Q: What does DFT-HSE06 give for substitutional F at the O site in amorphous InGaZnO4 (original O-site coordination: 1 Ga + 3 In at 2.02, 2.11, 2.16 and 2.29 Å, respectively) (remark: a learned potential made the glass; not checked against measurements; one site in one model)?
A: The V_O filling energy per ½F2 (charge 0 vacant, +1 occupied, ε_F at the CBM, negative if energy is released) is -4.68 eV and the V_O filling energy per ½F2 (charge +2 vacant, +1 occupied, ε_F at the CBM, negative if energy is released) is -4.04 eV.

Q: What does HISS give for F on O's site in amorphous In-Ga-Zn oxide (In:Ga:Zn = 2:1:3) (at an O site originally bonded to Ga at 1.87 Å, Zn at 1.97 Å, Zn at 2.02 Å, Zn at 2.20 Å) (remark: a learned potential made the glass; not checked against measurements; one site in one model)?
A: The V_O filling energy per ½F2 (charge 0 vacant, +1 occupied, ε_F at the CBM, negative if energy is released) is -5.20 eV and the V_O filling energy per ½F2 (charge +2 vacant, +1 occupied, ε_F at the CBM, negative if energy is released) is -4.78 eV.

Task: estimate the HISS result for substitutional N on the O site in amorphous In-Ga-O (In:Ga = 1:1) (original O-site coordination: 1 Ga + 3 In at 2.02, 2.09, 2.17 and 2.33 Å, respectively) (remark: a learned potential made the glass; not checked against measurements, and a related check on crystals missed; one site in one model).
Answer: V_O filling energy per ½N2 (charge 0 vacant, -1 occupied, ε_F at the CBM, negative if energy is released) -0.84 eV and V_O filling energy per ½N2 (charge +2 vacant, -1 occupied, ε_F at the CBM, negative if energy is released) -3.00 eV

Q: What does DFT-HSE06 give for substitutional Cl on the O site in amorphous In-Zn-O (In:Zn = 2:1) (per-site values, averaged) (remark: a learned potential made the glass; not checked against measurements)?
A: The V_O filling energy per ½Cl2 (charge +2 vacant, +1 occupied, ε_F at the CBM, negative if energy is released) is -1.28 eV.

Q: What does HSE06 (relaxed in HSE06) give for one F atom replacing one O atom in amorphous In-Ga-Zn oxide (In:Ga:Zn atomic ratio 1:3:6) (original O-site coordination: 1 Ga + 3 Zn at 1.87, 1.97, 2.05 and 2.05 Å, respectively) (remark: a learned potential made the glass; not checked against measurements; one site in one model; includes a lasting rearrangement of the glass)?
A: The V_O filling energy per ½F2 (charge 0 vacant, +1 occupied, ε_F at the CBM, negative if energy is released) is -4.55 eV and the V_O filling energy per ½F2 (charge +2 vacant, +1 occupied, ε_F at the CBM, negative if energy is released) is -4.69 eV.

Task: estimate the DD-PBE0 result for one Cl atom replacing one O atom in amorphous In-Ga-Zn oxide (In:Ga:Zn atomic ratio 2:1:1) (O site, pre-defect nearest-neighbor distances 1.86 Å (Ga), 1.88 Å (Ga), 2.10 Å (Zn), 2.14 Å (In)) (remark: a learned potential made the glass; not checked against measurements; one site in one model).
Answer: V_O filling energy per ½Cl2 (charge 0 vacant, +1 occupied, ε_F at the CBM, negative if energy is released) -1.04 eV and V_O filling energy per ½Cl2 (charge +2 vacant, +1 occupied, ε_F at the CBM, negative if energy is released) -1.97 eV

Task: estimate the DD-PBE0 result for one Cl atom replacing one O atom in amorphous In-Ga-Zn oxide (In:Ga:Zn atomic ratio 1:2:1) (O site, pre-defect nearest-neighbor distances 1.84 Å (Ga), 1.93 Å (Ga), 2.10 Å (In), 2.30 Å (Zn)) (remark: a learned potential made the glass; not checked against measurements; one site in one model; includes a lasting rearrangement of the glass).
Answer: V_O filling energy per ½Cl2 (charge 0 vacant, +1 occupied, ε_F at the CBM, negative if energy is released) -0.55 eV and V_O filling energy per ½Cl2 (charge +2 vacant, +1 occupied, ε_F at the CBM, negative if energy is released) -2.17 eV

Q: What does DD-PBE0 give for substitutional N on the O site in amorphous Ga-Zn-O (Ga:Zn = 1:2) (O site, d(Ga–O) = 1.83, 1.85 Å and d(Zn–O) = 1.99 Å in the defect-free cell) (remark: a learned potential made the glass; not checked against measurements, and a related check on crystals missed; one site in one model)?
A: The V_O filling energy per ½N2 (charge 0 vacant, -1 occupied, ε_F at the CBM, negative if energy is released) is -1.20 eV and the V_O filling energy per ½N2 (charge +2 vacant, -1 occupied, ε_F at the CBM, negative if energy is released) is -3.80 eV.

Task: estimate the HISS result for substitutional F at the O site in amorphous In2O3 (per-site values, averaged) (remark: a learned potential made the glass; not checked against measurements; the sites that gave a value needn't be typical).
Answer: V_O filling energy per ½F2 (charge 0 vacant, +1 occupied, ε_F at the CBM, negative if energy is released) -4.86 eV and V_O filling energy per ½F2 (charge +2 vacant, +1 occupied, ε_F at the CBM, negative if energy is released) -4.66 eV

Q: What does HSE06 (relaxed in HSE06) give for substitutional N on the O site in amorphous In-Ga-O (In:Ga = 3:1) (O site, d(Ga–O) = 1.81, 1.99 Å and d(In–O) = 2.10 Å in the defect-free cell) (remark: a learned potential made the glass; not checked against measurements, and a related check on crystals missed; one site in one model; includes a lasting rearrangement of the glass)?
A: The V_O filling energy per ½N2 (charge 0 vacant, -1 occupied, ε_F at the CBM, negative if energy is released) is 0.68 eV and the V_O filling energy per ½N2 (charge +2 vacant, -1 occupied, ε_F at the CBM, negative if energy is released) is 0.89 eV.

Task: estimate the HISS result for substitutional F on the O site in amorphous Ga-Zn-O (Ga:Zn = 1:5) (parent site O, CN = 3: Ga (1.80 Å), Zn (1.89 Å), Zn (1.98 Å)) (remark: a learned potential made the glass; not checked against measurements; one site in one model).
Answer: V_O filling energy per ½F2 (charge 0 vacant, +1 occupied, ε_F at the CBM, negative if energy is released) -4.27 eV and V_O filling energy per ½F2 (charge +2 vacant, +1 occupied, ε_F at the CBM, negative if energy is released) -5.75 eV

Task: estimate the HISS result for one N atom replacing one O atom in amorphous In-Ga-Zn oxide (In:Ga:Zn atomic ratio 1:4:1) (O site, d(Ga–O) = 1.83, 1.87, 1.97 Å in the defect-free cell) (remark: a learned potential made the glass; not checked against measurements, and a related check on crystals missed; one site in one model).
Answer: V_O filling energy per ½N2 (charge 0 vacant, -1 occupied, ε_F at the CBM, negative if energy is released) -1.43 eV and V_O filling energy per ½N2 (charge +2 vacant, -1 occupied, ε_F at the CBM, negative if energy is released) -2.75 eV